[r²SCAN+SOC] Y2Pd6B (space group Fm-3m), neutral Pd-on-Y antisite, 36-atom cell: density of states within about 0.4 eV of the Fermi energy = 0.387 states/eV per atom
[HSE12s] MoCo3Al2 (space group P4/mmm), In substituting for Al, 12.5% In (remark: doubtful: the cell isn't fully relaxed): density of states within about 0.4 eV of the Fermi energy = 0.236 states/eV per atom
[r2SCAN] MnPtCu₂ (space group P4/mmm, #123), zinc atom occupying a platinum lattice site, 1 in 8: unit cell dimension a = 3.768 Å, cell length c = 3.728 Å, average distance from the dopant site to its 12 nearest neighbors = 2.648 Å, ΔV/V (per-atom volumes) = -0.253 %
[WC] chalcopyrite CuGaTe₂ (remark: doubtful: it includes the strain energy of another functional's geometry): ΔHf = -0.25 eV atom⁻¹; vs expt.: formation enthalpy = -168.2 kJ/mol, or -0.4358 eV/atom
[PBEsol] 2H-MoTe₂ (space group P6₃/mmc, #194), lithium atom occupying a molybdenum lattice site, 1 in 8 (remark: doubtful: the moment doesn't fit the electron count, so bands are partly filled on this k-mesh): net μ_spin per cell = 1.89 Bohr magnetons, maximum site-projected spin moment = 0.617 Bohr magnetons
[optPBE-vdW] Pd2Te2SeS, sheet (remark: doubtful): work function φ = 6.12 eV
[r2SCAN] ZrFe2Zn20 (space group Fd-3m): calculated band gap Eg = 0.00 eV
[r²SCAN+D3(BJ)] VTiCN (space group R3m, #160), oxygen atom occupying a nitrogen lattice site (next to 6 Ti), 1 in 8: density of states within about 0.4 eV of the Fermi energy = 0.470 states/eV per atom
[r²SCAN+rVV10] Ni₅GaAs (space group P4/mmm, #123), cobalt atom occupying an arsenic lattice site, 1 in 4: substitution energy = 2.92 eV
[HSE06] RbLiCl2 (space group P4/nmm): unit cell dimension a = 4.784 Å, cell length c = 9.266 Å
[PBEsol] NiAu(001) slab (space group P4/nmm, #129), 20.8 Å film: surface energy = 1.14 J/m^2
[PBEsol] PtPd2Te6 (space group R-3): softest optical mode frequency at q = 0 (negative if unstable) = 80.94 1/cm
[HSE06] ZnTe (space group F-43m): calculated largest energy gap near the Fermi level = 2.224 eV, calculated gap between the highest occupied and lowest unoccupied levels = 2.224 eV; vs expt.: band gap = 2.3 eV (zincblende)
[PET-MAD-S 1.6 (machine-learned potential)] RbAgHgSe2 (space group I-4m2): Hill shear modulus = 8.80 GPa, Young's modulus (Voigt–Reuss–Hill average) = 23.63 GPa, isotropic Poisson ratio (VRH) = 0.343, aggregate compressional wave velocity VP = 2.363 km/s, polycrystalline transverse sound velocity = 1.156 km/s, elastic-constant Debye temperature TD = 127.6 K
[AM05] In2Ga2STe3 (space group R3m), (11-20) surface, 6.2 Å film (remark: doubtful: it includes the strain energy of another functional's geometry): surface energy = 0.28 J/m^2
[r²SCAN+D3(BJ)] NbW₂MoS₈ (space group Pmm2, #25), neutral sulfur-site vacancy (site 3 of 4), 24-atom cell, from the pure elements: formation energy = 2.96 eV